HISS gives Ta2CrRu (P4/mmm) a N(E) within ~0.2 eV of E<sub>F</sub> of 0.172 states/eV per atom, a mean magnitude of the group velocity on the Fermi surface of 6.196 10⁵ m/s, an isotropic shear modulus μ (Hill approximation) of 141.9 GPa, a modulus of elasticity (Hill average) of 363.6 GPa, a C<sub>11</sub> of 551.0 GPa and a C<sub>12</sub> of 139.4 GPa.

WC gives tetragonal MgSc<sub>2</sub>Ru (P4/mmm, no. 123) a N(E) within ~0.2 eV of E<sub>F</sub> of 0.539 states/eV per atom and a mean magnitude of the group velocity on the Fermi surface of 3.379 10⁵ m/s.

PBEsol gives orthorhombic Pu (Fddd, no. 70) (+1.2% biaxial strain in the (010) plane) a N(E) within ~0.2 eV of E<sub>F</sub> of 2.020 states/eV per atom, a mean magnitude of the group velocity on the Fermi surface of 2.503 10⁵ m/s, a total energy per atom referenced to zero strain of 6.227 meV/atom and an average in-plane stress (σ<sub>xx</sub> + σ<sub>yy</sub>)/2 (tensile > 0) of 4.942 GPa.

LAK predicts that tetragonal ordered SrZn<sub>1.5</sub>Cd<sub>2.5</sub> (P-4m2, no. 115) has a N(E) within ~0.2 eV of E<sub>F</sub> of 0.493 states/eV per atom.